First-principles data

When Ag3Cu7 [R-3m] is calculated with GGA-PBEsol, the c33 is 240.1 GPa, the c44 is 37.90 GPa and the Poisson's ratio from the Hill-averaged bulk and shear moduli is 0.355.
When Al6 Cu3 Ni2 Pt1 [I4mm] is calculated with HSE12s, the c33 is 191.3 GPa, the c44 is 102.0 GPa and the Poisson's ratio from the Hill-averaged bulk and shear moduli is 0.298.
We ran GGA-PBEsol on Ba1 Ge1 Rh1 Sr1 [R3m] and found that its c33 is 26.76 GPa, its c44 is 2.08 GPa and its Poisson's ratio from the Hill-averaged bulk and shear moduli is 0.354.
We ran GGA-PBEsol on Ag1 Cl6 Cs1 Sn1 [P312] and found that its c33 is 16.18 GPa, its c44 is 5.77 GPa, its Poisson's ratio from the Hill-averaged bulk and shear moduli is 0.366, its speed of sound (longitudinal, polycrystalline) is 2.524 km/s, its polycrystalline transverse sound velocity is 1.160 km/s and its elastic Debye temperature θ_D is 120.8 K.
We ran GGA-PBEsol on K5 P2 Rb1 [P3m1] and found that its c33 is 33.13 GPa, its c44 is 5.43 GPa, its Poisson's ratio from the Hill-averaged bulk and shear moduli is 0.307, its speed of sound (longitudinal, polycrystalline) is 3.428 km/s, its polycrystalline transverse sound velocity is 1.810 km/s and its elastic Debye temperature θ_D is 184.2 K.
When Au5 Y3 [P-62m] is calculated with GGA-PBEsol, the c33 is 130.9 GPa, the c44 is 37.98 GPa, the Poisson's ratio from the Hill-averaged bulk and shear moduli is 0.345, the speed of sound (longitudinal, polycrystalline) is 3.557 km/s, the polycrystalline transverse sound velocity is 1.730 km/s and the elastic Debye temperature θ_D is 208.3 K.
When Pb8 Ru1 [P-62m] is calculated with r²SCAN, the c33 is 57.94 GPa, the c44 is 13.75 GPa, the Poisson's ratio from the Hill-averaged bulk and shear moduli is 0.405, the speed of sound (longitudinal, polycrystalline) is 2.229 km/s, the polycrystalline transverse sound velocity is 0.890 km/s and the elastic Debye temperature θ_D is 98.19 K.
We ran GGA-PBEsol on Al8 Y1 Zr3 [P3m1] and found that its c33 is 201.4 GPa, its c44 is 84.27 GPa and its Poisson's ratio from the Hill-averaged bulk and shear moduli is 0.187.
When Ag6 Ba2 In1 [P-3m1] is calculated with r²SCAN (remark: doubtful), the c33 is 67.61 GPa.
When NiSnBi [R-3m] is calculated with GGA-PBEsol, the c33 is 63.01 GPa, the c44 is 14.77 GPa, the Poisson's ratio from the Hill-averaged bulk and shear moduli is 0.353, the speed of sound (longitudinal, polycrystalline) is 3.052 km/s, the polycrystalline transverse sound velocity is 1.456 km/s and the elastic Debye temperature θ_D is 172.9 K.
When Cs2TaBr6 [P-3m1] is calculated with GGA-PBEsol, the c33 is 18.64 GPa, the c44 is 2.98 GPa, the Poisson's ratio from the Hill-averaged bulk and shear moduli is 0.288, the speed of sound (longitudinal, polycrystalline) is 1.991 km/s, the polycrystalline transverse sound velocity is 1.086 km/s and the elastic Debye temperature θ_D is 112.0 K.
When Ag2 Mg1 S4 Ti1 [I-4] is calculated with r²SCAN, the c33 is 70.45 GPa, the c44 is 15.47 GPa, the Poisson's ratio from the Hill-averaged bulk and shear moduli is 0.402, the speed of sound (longitudinal, polycrystalline) is 4.517 km/s, the polycrystalline transverse sound velocity is 1.832 km/s and the elastic Debye temperature θ_D is 218.2 K.
We ran GGA-PBEsol on TaWC [P-3m1] and found that its c33 is 541.1 GPa, its c44 is 161.9 GPa and its Poisson's ratio from the Hill-averaged bulk and shear moduli is 0.264.
We ran GGA-PBEsol on Au1 La1 Si1 [P63/mmc] and found that its c33 is 102.8 GPa, its c44 is 42.85 GPa and its Poisson's ratio from the Hill-averaged bulk and shear moduli is 0.307.
When Nb1 O6 Ta2 [P42/mnm] is calculated with GGA-PBEsol, the c33 is 427.2 GPa, the c44 is 99.83 GPa and the Poisson's ratio from the Hill-averaged bulk and shear moduli is 0.313.
When Pd1 Ta5 W4 [P4/mmm] is calculated with GGA-PBEsol, the c33 is 368.4 GPa, the c44 is 65.39 GPa, the Poisson's ratio from the Hill-averaged bulk and shear moduli is 0.364, the speed of sound (longitudinal, polycrystalline) is 4.479 km/s, the polycrystalline transverse sound velocity is 2.068 km/s and the elastic Debye temperature θ_D is 272.3 K.
When Br4 Cs2 In1 K1 [I4/mmm] is calculated with GGA-PBEsol, the c33 is 32.79 GPa, the c44 is 3.10 GPa, the highest zone-center phonon frequency of the computed cell is 104.9 cm⁻¹, the Poisson's ratio from the Hill-averaged bulk and shear moduli is 0.317, the speed of sound (longitudinal, polycrystalline) is 2.474 km/s and the polycrystalline transverse sound velocity is 1.280 km/s.
We ran HSE on SrMg4AgZn2 [R-3m] and found that its c33 is 44.08 GPa, its c44 is 17.84 GPa and its Poisson's ratio from the Hill-averaged bulk and shear moduli is 0.257.
We ran GGA-PBEsol on RhAg2Zn3 [P4/mmm] and found that its c33 is 143.3 GPa, its c44 is 72.60 GPa, its Poisson's ratio from the Hill-averaged bulk and shear moduli is 0.340, its speed of sound (longitudinal, polycrystalline) is 4.424 km/s, its polycrystalline transverse sound velocity is 2.177 km/s and its elastic Debye temperature θ_D is 298.4 K.
When Bi1 In2 Ni1 Pd1 [P3m1] is calculated with GGA-PBEsol, the c33 is 102.7 GPa, the c44 is 25.57 GPa, the Poisson's ratio from the Hill-averaged bulk and shear moduli is 0.397, the speed of sound (longitudinal, polycrystalline) is 3.450 km/s, the polycrystalline transverse sound velocity is 1.427 km/s and the elastic Debye temperature θ_D is 176.5 K.
We ran GGA-PBEsol on Co1 Cu1 Sn2 [P-6m2] and found that its c33 is 178.1 GPa, its c44 is 72.79 GPa, its Poisson's ratio from the Hill-averaged bulk and shear moduli is 0.318, its speed of sound (longitudinal, polycrystalline) is 4.550 km/s, its polycrystalline transverse sound velocity is 2.350 km/s and its elastic Debye temperature θ_D is 303.0 K.
We ran rVV10 on Ag2RhCl6 [R-3] and found that its c33 is 28.84 GPa, its c44 is 6.50 GPa and its Poisson's ratio from the Hill-averaged bulk and shear moduli is 0.369.
When Cd4 Hg1 Se1 Te4 [I-4] is calculated with r²SCAN, the c33 is 53.75 GPa, the c44 is 20.42 GPa, the Poisson's ratio from the Hill-averaged bulk and shear moduli is 0.349, the speed of sound (longitudinal, polycrystalline) is 3.189 km/s, the polycrystalline transverse sound velocity is 1.536 km/s and the elastic Debye temperature θ_D is 158.8 K.
We ran GGA-PBEsol on Ir8 Pt1 [I4/mmm] and found that its c33 is 616.9 GPa, its c44 is 255.2 GPa, its Poisson's ratio from the Hill-averaged bulk and shear moduli is 0.253, its speed of sound (longitudinal, polycrystalline) is 5.442 km/s, its polycrystalline transverse sound velocity is 3.128 km/s and its elastic Debye temperature θ_D is 427.5 K.
When Co2 Ga3 V1 [P4/mmm] is calculated with GGA-PBEsol, the c33 is 220.7 GPa, the c44 is 128.4 GPa, the Poisson's ratio from the Hill-averaged bulk and shear moduli is 0.309, the speed of sound (longitudinal, polycrystalline) is 5.837 km/s, the polycrystalline transverse sound velocity is 3.067 km/s and the elastic Debye temperature θ_D is 443.9 K.
We ran GGA-PBEsol on La5 N1 S4 [R-3m] and found that its c33 is 138.5 GPa, its c44 is 71.60 GPa, its Poisson's ratio from the Hill-averaged bulk and shear moduli is 0.294, its speed of sound (longitudinal, polycrystalline) is 5.104 km/s, its polycrystalline transverse sound velocity is 2.756 km/s and its elastic Debye temperature θ_D is 322.0 K.
When LiAgAl2S4 [I-4] is calculated with r²SCAN, the c33 is 74.62 GPa, the c44 is 33.14 GPa, the Poisson's ratio from the Hill-averaged bulk and shear moduli is 0.323, the speed of sound (longitudinal, polycrystalline) is 5.452 km/s, the polycrystalline transverse sound velocity is 2.791 km/s and the elastic Debye temperature θ_D is 339.9 K.
When La6 Rh1 Sn2 [P-62m] is calculated with GGA-PBEsol, the c33 is 66.22 GPa, the c44 is 21.71 GPa, the Poisson's ratio from the Hill-averaged bulk and shear moduli is 0.341, the speed of sound (longitudinal, polycrystalline) is 3.255 km/s, the polycrystalline transverse sound velocity is 1.598 km/s and the elastic Debye temperature θ_D is 172.4 K.
We ran GGA-PBEsol on Al1 Ir2 Zn1 [P4/mmm] and found that its c33 is 378.5 GPa, its c44 is 138.0 GPa, its Poisson's ratio from the Hill-averaged bulk and shear moduli is 0.289, its speed of sound (longitudinal, polycrystalline) is 5.240 km/s, its polycrystalline transverse sound velocity is 2.857 km/s and its elastic Debye temperature θ_D is 399.5 K.
When Al1 C1 In1 Sc2 [P4/mmm] is calculated with GGA-PBEsol, the c33 is 202.1 GPa, the c44 is 98.69 GPa and the Poisson's ratio from the Hill-averaged bulk and shear moduli is 0.195.
When La3Bi2Se [P-3m1] is calculated with GGA-PBEsol, the c33 is 81.52 GPa, the c44 is 51.03 GPa, the Poisson's ratio from the Hill-averaged bulk and shear moduli is 0.274, the speed of sound (longitudinal, polycrystalline) is 3.611 km/s, the polycrystalline transverse sound velocity is 2.015 km/s and the elastic Debye temperature θ_D is 209.4 K.
We ran GGA-PBEsol on C2 S1 Sb1 Zr4 [P-6m2] and found that its c33 is 283.9 GPa, its c44 is 125.1 GPa, its Poisson's ratio from the Hill-averaged bulk and shear moduli is 0.268, its speed of sound (longitudinal, polycrystalline) is 6.356 km/s, its polycrystalline transverse sound velocity is 3.581 km/s and its elastic Debye temperature θ_D is 468.2 K.